Computed values

According to r2SCAN ΔSCF on r2SCAN+rVV10 geometries, a surface W atom (bonded to 10 W, and to Co of the adsorbate; level with the adsorbate-free surface's top heavy atom; one of 3 alike) beside the adsorbed product of the step Co(C5H5)(CO)* → Co(C5H5)* + CO* (earlier: CoCp(CO)2 dissociates at its bond to CO) on clean W(110) surface (coverage 0.88 per nm²) (remark: its lab check passed, but had no case like this; the product may have lower forms) has a W 4f7/2 BE (vs. EF, one-point calibration to experiment) of 31.18 eV, a ΔBE(W 4f7/2) vs. the substrate peak of -0.21 eV, a W 4f7/2 initial-state shift vs. the substrate line of -0.04 eV and a W 4f7/2 final-state shift vs. the substrate line of -0.17 eV.